First-principles data

Within r2SCAN+rVV10, amorphous In0.68Mg0.18Al0.14O1.41 (remark: a learned potential made the glass) is found to have an ε∞ of 3.99 and a static relative permittivity of 14.2.
Within DFT-HSE06, Mn on Hf's site in amorphous HfO2 (mean over sites) (remark: this method missed its lab check; a learned potential made the glass) is found to have an E_vert(+1→0) referenced to the valence band maximum of 3.41 eV, a vertical transition level (+1 → 0), depth below the conduction band minimum of 2.18 eV, an E_vert(0→-1) referenced to the valence band maximum of 3.31 eV, a vertical transition level (0 → -1), depth below the conduction band minimum of 2.31 eV, an E_vert(-1→0) referenced to the valence band maximum of 0.26 eV and a vertical transition level (-1 → 0), depth below the conduction band minimum of 5.36 eV.
amorphous Zr0.82Y0.18Ox was studied in r2SCAN+rVV10 (remark: a learned potential made the glass), where its ρ equals 5.462 g/cm^3, its Young's modulus of elasticity equals 134.893 GPa, its average number of nearest neighbors per cation equals 6.564, its avg. bond length equals 2.162 Å and its formation energy per atom (E_form) equals -3.712 eV atom⁻¹.
Within r2SCAN+rVV10, amorphous Ti73Al27 oxide (remark: a learned potential made the glass; this method failed its lab check; its conductivities tend to be low) is found to have a κAF(300 K) of 1.30 W m⁻¹ K⁻¹ and a heat diffusivity at 300 K of 0.490 mm²/s.